Simulation summary

| Formula | Symmetry | Theory | Total magnetic moment per atom [μ_B/atom] |
|---|---|---|---|
| CoGa3 | P42/mnm | HSE06 hybrid DFT | 0.00 |